First-principles data

## full-Heusler MnCo2Al, Mn-site Sn, 1 in 8
BEEF-vdW results
substitution energy: 1.00 eV

## La5Co2Te (space group Fmmm), Co-site Al, 1 in 8
HSE06 results
substitution energy: -1.99 eV

## wurtzite-kesterite Ag2ZnSiS4, Zn-site Hg, 1 in 4
r2SCAN results
substitution energy: 1.57 eV

## V2WMoSi8 (space group P2/m), Si-site Sn (next to 1 Mo, 5 Si, 2 V and 2 W), 1 in 16
HSE06 results
remark: doubtful: it includes the strain energy of another functional's geometry
substitution energy: 2.15 eV

## Sr2CaPbSe4 (space group P2/m), Pb-site Bi, 1 in 4
optB88-vdW results
remark: doubtful: it includes the strain energy of another functional's geometry
substitution energy: 1.82 eV

## PbZnS2 (space group P3m1), Cl substituting for S (site 4 of 4), 1 in 16
r2SCAN+rVV10 results
substitution energy: 0.01 eV

## stannite-type Cu2HgSiTe4, Si-site In, 1 in 5
SevenNet-l3i5 (machine-learned potential) results
substitution energy: -0.59 eV

## Cs3PoSe (space group P-6), S substituting for Po (site 2 of 2), 1 in 6
LDA results
remark: doubtful: it includes the strain energy of another functional's geometry
substitution energy: -0.47 eV

## BiSbAs2 (space group R3m), Sb-site Ge, 1 in 7
PET-OMAD-S (machine-learned potential) results
remark: doubtful: it includes the strain energy of another functional's geometry
substitution energy: 0.06 eV

## CaY2Al9 (space group R-3m), Lu substituting for Y, 1 in 8
HSE06 results
substitution energy: 0.22 eV

## SnW2MoS8 (space group Pmm2), Ta substituting for W (site 1 of 2), 1 in 4
r2SCAN+D3(BJ)-ATM results
substitution energy: -1.26 eV

## KZn2BO3Br2 (space group R32), O-site S, 1 in 12
MACE-MPA-0 (machine-learned potential) results
substitution energy: 3.13 eV

## Rb3WO3F3 (space group R3), O-site S, 1 in 9
HSE06 results
substitution energy: 2.41 eV

## Cu2GeS3 (space group Imm2), P substituting for S (next to 3 Cu and 1 Ge), 1 in 15
HSE06 results
substitution energy: 1.56 eV

## Al4Nb3C6 (space group R-3m), Mn substituting for Nb (site 2 of 2), 1 in 12
PET-OMat-S (machine-learned potential) results
substitution energy: 2.16 eV

## SrZnSb2 (space group P4/nmm), Sr-site Ca, 1 in 8
r2SCAN results
substitution energy: 0.33 eV